Computed values

An ordered monolayer of the alcohol C12H26O (R-OH → RO* + ½ H2, R = dodecyl) on bare Cu(111) (3.64 molecules per nm², 1 per cell) was studied in rev-vdW-DF2 (remark: this kind of calculation missed its lab check; such tilts were far too large), where its θ_tilt of the chains (vs surface normal) equals 48 °.
polar orthorhombic (Pca21) ZrO2 with Ti on 3.12% of the cation sites (stress-free, one quasi-random Zr31TiO64 cell) was studied in r2SCAN+rVV10, where its Q_Bader(Ti), mean equals 2.36 e, its Q_Bader(Zr), mean equals 2.69 e and its Q_Bader(O), mean equals -1.34 e.
dissociative electron attachment to gas-phase GaHF yielding H⁻ and GaF was studied in ωB97M-V//ωB97X-D3(BJ) (remark: not checked against measurements), where its thermodynamic energy threshold E_thr at 0 K equals 0.02 eV.
the gas-phase reaction Mg(iPr-amd)2 + NH3 → Mg(NH2)(iPr-amd) + HiPr-amd (iPr-amd: N,N'-diisopropylacetamidinato) was studied in r2SCAN-D4//PBE0-D3(BJ) (remark: not checked against measurements), where its enthalpy of reaction at 298 K equals 119.9 kJ/mol.
Within DFT-r2SCAN, wurtzite-structure GaN containing 4.17 at.% magnesium and 4.17 at.% germanium relative to total cations (stress-free, one quasi-random Ga44Mg2Ge2N48 cell, single domain) (remark: not checked against measurements) is found to have a C11 of 354 GPa, a C12 of 130 GPa, a C13 of 94 GPa, a C33 of 387 GPa and a C44 of 96 GPa.
Within r2SCAN molecular dynamics, one impact of a neutral 15 eV He atom on bare W(100) (incident along the normal, on a line that passes 1.41 Å from W at the top and 1.74 Å from W at the top, slab at 0 K, depths below the host's highest atom, negative above it) (remark: one trajectory, not a mean) is found to have a projectile nearest-neighbour distance after 17.5 fs of 1.17 Å, a projectile nearest-neighbour distance after 18.6 fs of 1.23 Å, a projectile nearest-neighbour distance after 25.7 fs of 1.54 Å, a projectile nearest-neighbour distance after 31.4 fs of 2.32 Å, a projectile nearest-neighbour distance after 34 fs of 2.83 Å and a projectile nearest-neighbour distance after 39.2 fs of 3.97 Å.
the ionization equilibrium C3H7NO2 ⇌ H⁺ + C3H6NO2⁻ (aqueous) (ligand, in any protonation state: β-alaninate) was studied in ωB97M-V/SMD//B3LYP-D4 with 12 explicit outer waters plus a DLPNO-CCSD(T) correction found without them (remark: the method's mean absolute error on like measurements is 1.0 log units), where its pK_a at 25 °C equals 10.2.
Within rev-vdW-DF2, Ge substituting for one Mo atom at a depth of 4.4 Å in Mo(110) (remark: this method missed its lab check on pure metals) is found to have an E_f(Ge_Mo) with respect to solid Ge and Mo of 0.06 eV.